First-principles data

## VSn3SSe7 (Pm), sheet, 1 layer
r2SCAN+D3(BJ) results
heat of formation: -0.44 eV/atom